| Formula | System | Functional | Remark | Mean ΔE<sub>r</sub> per molecule [eV] | Reaction energy of re-inserting the least stable molecule into the layer [eV] |
|---|---|---|---|---|---|
| clean (110) facet of Mo | full inhibitor layer of 2,2,6,6-tetramethyl-3,5-heptanedione (enol) (bound by Hthd → C11H19O2* + ½ H2), 1.54 nm² supercell, coverage of 1.3 molecules/nm² | optB88-vdW//r2SCAN+rVV10 | r2SCAN+rVV10 missed its lab check on layers' densities and losses | -3.53 | -3.58 |
| clean (111) facet of Cu | full inhibitor layer of methoxytrimethylsilane (bound by SiMe3(OMe) → SiC4H11O* + ½ H2), 1.48 nm² supercell, coverage of 2.7 molecules/nm² | r2SCAN+rVV10 | this method missed its lab check on layers' densities and losses; the full layer is bonded otherwise than a lone molecule; the full layer is unfavourable at 200 °C and 100 Pa; this layer may not form | -0.07 | -0.05 |
| a-Al<sub>2</sub>O<sub>3</sub> (7.2 OH/nm²) | full inhibitor layer of dichlorodimethylsilane (bound by SiMe2Cl2 + H* → SiC2H6Cl* + HCl), 1.11 nm² supercell, coverage of 3.6 molecules/nm² | HSE06-D3(BJ)//r2SCAN+rVV10 | r2SCAN+rVV10 missed its lab check on layers' densities and losses; one patch of a glass that a learned potential made; the slab has a lower form | -0.54 | -0.04 |
| bare (001) face of TiSi<sub>2</sub> in the C54 structure (Strukturbericht notation) | full inhibitor layer of butanethiol (bound by BuSH → C4H9S* + H*), 1.57 nm² supercell, coverage of 5.1 molecules/nm² | RPBE//r2SCAN+rVV10 | r2SCAN+rVV10 missed its lab check on layers' densities and losses; the slab has a lower form | -0.41 | 0.33 |
| clean (110) facet of W | full inhibitor layer of butylamine (bound by BuNH2 → C4H10N* + ½ H2), 1.48 nm² supercell, coverage of 6.1 molecules/nm² | optB88-vdW//r2SCAN+rVV10 | r2SCAN+rVV10 missed its lab check on layers' densities and losses; this form may be reached only by further steps | -1.62 | -1.13 |
| clean TiN(100) | full inhibitor layer of N,N-dimethylaniline (bound by PhNMe2 → C8H10N* + ½ H2), 1.78 nm² supercell, coverage of 2.2 molecules/nm² | r2SCAN+rVV10 | this method missed its lab check on layers' densities and losses; its electronic state is in doubt | -0.84 | -1.07 |
| clean (0001) facet of Ru | full inhibitor layer of acetic acid (bound by AcOH → C2H3O2* + ½ H2), 1.57 nm² supercell, coverage of 7.6 molecules/nm² | r2SCAN+rVV10 | this method missed its lab check on layers' densities and losses | -1.67 | -1.41 |
| non-crystalline Si<sub>3</sub>N<sub>4</sub> with 4.3 surface NH<sub>2</sub> and 4.3 surface NH per square nanometer | full inhibitor layer of HCOOH (bound by HCOOH + NH2* → CHO2* + NH3), 1.16 nm² supercell, coverage of 4.3 molecules/nm² | HSE06-D3(BJ)//r2SCAN+rVV10 | r2SCAN+rVV10 missed its lab check on layers' densities and losses; one patch of a glass that a learned potential made; the slab has a lower form | -0.42 | -0.32 |
| a-HfO<sub>2</sub> (6.7 OH/nm²) | full inhibitor layer of ethanol (bound by EtOH + OH* → C2H5O* + H2O), 1.19 nm² supercell, coverage of 5.9 molecules/nm² | optB88-vdW//r2SCAN+rVV10 | r2SCAN+rVV10 missed its lab check on layers' densities and losses; one patch of a glass that a learned potential made | -0.18 | -0.02 |
| a-SiO<sub>2</sub> (4.1 OH/nm²) | full inhibitor layer of pyridine (bound by pyridine → pyridine*), 1.45 nm² supercell, coverage of 2.1 molecules/nm² | r2SCAN+rVV10 | this method missed its lab check on layers' densities and losses; one more molecule would fit; one patch of a glass that a learned potential made; the slab has a lower form; this layer may not form | -0.95 | -0.80 |